DFT results

CaIrBr6 in C2/m was studied in r2SCAN+rVV10, where its distance to the valence top of the other spin equals 0.18 eV.